Simulation summary

5-layer stack of WSe2 in AbA CaC AbA CaC AcA stacking, sites lettered from the bottom, anions in capitals by r2SCAN+rVV10 (remark: not checked against measurements) → Γ-point valence band edge referenced to the upper vacuum level -5.043 eV, layer-resolved VBM weight (layer 1, numbered bottom to top) 6 %, layer-resolved VBM weight (layer 2, numbered bottom to top) 26 %, layer-resolved VBM weight (layer 3, numbered bottom to top) 41 %, layer-resolved VBM weight (layer 4, numbered bottom to top) 23 %, layer-resolved VBM weight (layer 5, numbered bottom to top) 4 %